First-principles data

| compound | symmetry | case | functional | remark | result |
|---|---|---|---|---|---|
| copper | Fm-3m | suspended (111)-oriented film, 0.62 nm in thickness,, 3 atomic planes, ordered array of 9 H adatoms per nm² on the upper surface, at 300 K, current flow in the [10-1] direction | PBEsol on rescaled r²SCAN geometries | not checked against measurements | width-normalized ballistic conductance 5.15 G₀/nm; ballistic electrical conductance divided by cross-section area 0.647 ×10¹⁵ S/m²; ratio of ballistic conductance per cross-sectional area to that of the bulk 0.547; (σ/τ)/(σ/τ)_bulk at equal constant τ 0.408; ballistic conductance normalized to the clean-film value in the same crystallographic direction 0.491 |
| Al(CH2CHCH2)(N(CH3)2)2 adsorbed on Al/Ir-terminated IrAl(110) | - | - | rev-vdW-DF2 | - | closest Al(ads)–Ir(surf) contact 2.43 Å; shortest Al-Al bond length at the adsorbate/surface interface 2.90 Å; closest C(ads)–Ir(surf) contact 2.30 Å; closest N(ads)–Al(surf) contact 2.07 Å; longest C–C bond in the adsorbed species 1.44 Å; Al–C bond length in the adsorbate 2.08 Å |
| titanium mononitride | Fm-3m | interstitial Cl atom (Cl(i)), most stable configuration, Cl on the site of a displaced N atom, 6 Ti and 6 N neighboring Cl, host N left off lattice positions | DFT (r2SCAN) | - | Cl Bader charge -0.82 e; V_Bader(Cl) 14.7 Å³ |
| hydroxylated (101) face of α-cristobalite SiO2 with 4.9 OH nm⁻² present as single silanols | - | band of the antisymmetric C-H stretch of CH3 bonded to O (4 modes per cell) at the reacting site after the step O-H* + SiPh(OMe)3 → O-SiPh(OMe)2* + MeOH, 1.6 nm² per periodic cell | r²SCAN+rVV10 | such values missed their lab check in r2SCAN+rVV10; the product may have lower forms | min. harmonic freq. in the band 3097 1/cm; highest harmonic frequency in the band 3142 1/cm; harmonic vibrational frequency for an electric field normal to the surface 3100 1/cm; infrared absorption wavenumber (harmonic approx., in-plane field) 3112 1/cm |